DFT results

ordered Mg0.25Zn0.75Te (P3m1), (11-20)-oriented surface, 8.7 Å thick film | GAM (remark: doubtful: it includes the strain energy of another functional's geometry) | surface energy γ: 0.2 J/m²
monoclinic PbSeO4, (001)-oriented surface, 7.0 Å thick film | MACE-MPA-0 (machine-learned potential) | surface energy γ: 0.2 J/m²
Hf4NiAl (P4/mcc), (101)-oriented surface, 4.1 Å thick film | GGA-PBEsol | surface energy γ: 2.0 J/m²
ordered SrS0.8Se0.2 (C2/m), (100)-oriented surface, 12.3 Å thick film | GGA-PBEsol | surface energy γ: 1.2 J/m²
Sc2NiGa (P4/mmm), (110)-oriented surface, 9.1 Å thick film | PET-OMat-S (machine-learned potential) | surface energy γ: 1.2 J/m²
Ag2ZrCl6 (R-3), (10-11)-oriented surface, 10.9 Å thick film | mBEEF (remark: doubtful: it includes the strain energy of another functional's geometry) | surface energy γ: 0.1 J/m²
Ag5Cu (Amm2), (010)-oriented surface, 7.0 Å thick film | PET-OMAD-S (machine-learned potential) | surface energy γ: 1.2 J/m²
B2NP (P-4m2), (100)-oriented surface, 4.3 Å thick film | DFT-LDA (remark: doubtful: it includes the strain energy of another functional's geometry) | surface energy γ: 2.1 J/m²